We ran DFT-PBEsol on SrAg4Au [P-6m2] and found that its ΔE_f is -0.26 eV/atom.